transition-state theory on r²SCAN+rVV10 with PBEsol's prefactor run on single palladium adatom at the B-type step edge, with its triangular microfacet, on ruthenium (0001) (remark: this method missed its lab check on barriers; the program warned about an electronic state; the slab's magnetism may be an artefact) finished: rate per path of descending the step by a hop (25 °C) = 370 s⁻¹, rate per path of descending the step by a hop (100 °C) = 31000 s⁻¹, rate per path of descending the step by a hop (250 °C) = 4.9e+06 s⁻¹, rate per path of descending the step by a hop (400 °C) = 8.1e+07 s⁻¹